DFT results

rutile tin dioxide in P42/mnm, Sn-site Ir (IrSn) by DD-RSH-CAM -> distance from the Ir atom to its nearest neighbour, O (charge +3) 1.89 Å, displacement of the Ir atom from the lattice site (charge +3) 0.01 Å, distance from the Ir atom to its nearest neighbour, O (charge +2) 1.86 Å, displacement of the Ir atom from the lattice site (charge +2) 0.11 Å, distance from the Ir atom to its nearest neighbour, O (charge +1) 1.94 Å, displacement of the Ir atom from the lattice site (charge +1) 0.01 Å
monoclinic hafnium oxide, Hf-site Ir (IrHf) by DFT-r2SCAN -> distance from the Ir atom to its nearest neighbour, O (charge +3) 1.89 Å, displacement of the Ir atom from the lattice site (charge +3) 0.04 Å, distance from the Ir atom to its nearest neighbour, O (charge -1) 2.02 Å, displacement of the Ir atom from the lattice site (charge -1) 0.29 Å, distance from the Ir atom to its nearest neighbour, O (charge -3) 2.00 Å, displacement of the Ir atom from the lattice site (charge -3) 0.93 Å
rutile TiO2 in P42/mnm, Ir on Ti's site by DFT-HSE06 -> distance from the Ir atom to its nearest neighbour, O (charge 0) 1.96 Å, displacement of the Ir atom from the lattice site (charge 0) 0.01 Å, distance from the Ir atom to its nearest neighbour, O (charge -1) 2.01 Å, displacement of the Ir atom from the lattice site (charge -1) 0.00 Å
zircon (ZrSiO4), Zr-site Ir (IrZr) by DD-RSH-CAM -> distance from the Ir atom to its nearest neighbour, O (charge -1) 1.99 Å, displacement of the Ir atom from the lattice site (charge -1) 0.48 Å, distance from the Ir atom to its nearest neighbour, O (charge -2) 2.10 Å, displacement of the Ir atom from the lattice site (charge -2) 0.46 Å, distance from the Ir atom to its nearest neighbour, O (charge -3) 2.07 Å, displacement of the Ir atom from the lattice site (charge -3) 0.72 Å
indium gallium zinc oxide in R3m, Zn-site Ir (IrZn) by DFT-HSE06 -> distance from the Ir atom to its nearest neighbour, O (charge +3) 1.83 Å, displacement of the Ir atom from the lattice site (charge +3) 0.21 Å, distance from the Ir atom to its nearest neighbour, O (charge +2) 1.92 Å, displacement of the Ir atom from the lattice site (charge +2) 0.24 Å, distance from the Ir atom to its nearest neighbour, O (charge +1) 2.01 Å, displacement of the Ir atom from the lattice site (charge +1) 0.21 Å
B-tantalum pentoxide in C2/c, Ta-site Ir (IrTa) by DD-RSH-CAM -> distance from the Ir atom to its nearest neighbour, O (charge 0) 1.76 Å, displacement of the Ir atom from the lattice site (charge 0) 0.14 Å, distance from the Ir atom to its nearest neighbour, O (charge -1) 1.89 Å, displacement of the Ir atom from the lattice site (charge -1) 0.18 Å, distance from the Ir atom to its nearest neighbour, O (charge -2) 1.95 Å, displacement of the Ir atom from the lattice site (charge -2) 0.19 Å